Computed values

amorphous-state AlF3, reaction Al(hfac)* + F* + Hhfac(g) → Al(hfac)2* + HF(g) at a top Al atom (originally bonded to 5 F), 1.39 nm^2 surface supercell
functional: ωB97M-V//r2SCAN+rVV10
remark: not checked against measurements; crowded by its periodic images; one site of one small amorphous model
reaction energy ΔE for taking up the ligand: -0.26 eV

chlorinated (-111) facet of m-HfO2 carrying 9.2 Cl per square nanometre, reaction Hf* + pyridine(g) → Hf(py)* (py = pyridine) at a top Hf atom (originally bonded to 4 O and 3 Cl), 1.31 nm^2 surface supercell
functional: RPBE//r2SCAN+rVV10
remark: not checked against measurements; includes the strain of a crowded layer; may include a rearrangement of the surface
reaction energy ΔE for taking up the ligand: -2.93 eV

fluorinated α-Al2O3(0001), θ(F) = 10.2 nm⁻², reaction Al* + F* + H2(g) → AlH* + HF(g) at a top Al atom (originally bonded to 3 F and 3 O), for a reconstructed variant of the surface, lateral cell area 1.37 nm²
functional: rev-vdW-DF2//r2SCAN+rVV10
remark: not checked against measurements; a state may be metastable; the starting site has a lower form; the surface has many rebuilt forms, and lower ones may exist
reaction energy ΔE for taking up the ligand: 1.71 eV

HfF4(100) with one added HfF4 unit, reaction Hf* + F* + Hacac(g) → Hf(acac)* + HF(g) at the added Hf atom (originally bonded to 6 F), 1.52 nm^2 surface supercell
functional: ωB97M-V//r2SCAN+rVV10
remark: not checked against measurements
reaction energy ΔE for taking up the ligand: -1.12 eV

(10-14) surface of CoCl2, reaction Co(PEt3)* + PEt3(g) → Co(PEt3)2* at a top Co atom (originally bonded to 5 Cl), 1.49 nm^2 surface supercell
functional: r2SCAN+rVV10
remark: not checked against measurements; another spin state is close in energy; crowded by its periodic images
reaction energy ΔE for taking up the ligand: -0.68 eV

fluorinated In2O3(111) surface of the bixbyite phase at a F coverage of 3.4 nm⁻², reaction In(acac)* + F* + Hacac(g) → In(acac)2* + HF(g) at a top In atom (originally bonded to 3 O and 3 F), 1.78 nm^2 surface supercell
functional: r2SCAN+rVV10
remark: not checked against measurements; a state may be metastable
reaction energy ΔE for taking up the ligand: 0.22 eV

Mo(110) with a single adatom, reaction Mo(CO)3* + CO(g) → Mo(CO)4* at the added Mo atom (originally bonded to 4 Mo), 1.75 nm^2 surface supercell
functional: rev-vdW-DF2//r2SCAN+rVV10
remark: not checked against measurements; a state may be metastable; a structure isn't fully relaxed
reaction energy ΔE for taking up the ligand: -1.50 eV

β-ZrF4 (-111) facet, reaction Zr* + F* + H(Me2amd)(g) → Zr(Me2amd)* + HF(g) (Me2amd = N,N'-dimethylacetamidinate) at a top Zr atom (originally bonded to 6 F), 1.80 nm^2 surface supercell
functional: HSE06-D3(BJ)//r2SCAN+rVV10
remark: not checked against measurements
reaction energy ΔE for taking up the ligand: -0.25 eV

five-coordinate site of GaF3(01-12), reaction Ga(HCOO)2* + F* + HCOOH(g) → Ga(HCOO)3* + HF(g) at a top Ga atom (originally bonded to 5 F), 2.01 nm^2 surface supercell
functional: ωB97M-V//r2SCAN+rVV10
remark: not checked against measurements; a state may be metastable
reaction energy ΔE for taking up the ligand: 0.26 eV

HfF4(100), reaction Hf(CO)* + CO(g) → Hf(CO)2* at a top Hf atom (originally bonded to 6 F), 1.52 nm² cell
functional: ωB97M-V//r2SCAN+rVV10
remark: not checked against measurements
reaction energy ΔE for taking up the ligand: -0.32 eV

β-Ga2O3 (010), clean surface, reaction Ga(HCOO)* + HCOOH(g) → Ga(HCOO)2* + H* (on O) at a top Ga atom (originally bonded to 3 O), 1.37 nm^2 surface supercell
functional: RPBE//r2SCAN+rVV10
remark: not checked against measurements; a state may be metastable; the surface is metastable, as it has a lower form
reaction energy ΔE for taking up the ligand: -1.51 eV

fluorinated monoclinic ZrO2(-111), with 18.0 F per nm², reaction Zr(hfac)* + F* + Hhfac(g) → Zr(hfac)2* + HF(g) at a top Zr atom (originally bonded to already come out onto the surface, 6.4 Å from its site, and has 6 F), in a rebuilt form of the surface, 1.33 nm² cell
functional: HSE06-D3(BJ)//r2SCAN+rVV10
remark: not checked against measurements; crowded by its periodic images; the surface has many rebuilt forms, and lower ones may exist; the surface is metastable, as it has a lower form
reaction energy ΔE for taking up the ligand: -0.53 eV